first intermediate in the aqueous cleavage of the Si-O bond of SiF3-OTi(OH)3 (a cluster model of a silicate of Ti) by H3PO4, 3 further explicit waters, etchant at 1 mol/L, associative path; at this point: adduct | ωB97M-V/SMD//B3LYP-D4 | Wiberg bond order between the central Si and the leaving O 0.69 | intrinsic atomic orbital partial charge on the central silicon atom 2.02 e | IAO charge on the leaving O -0.81 e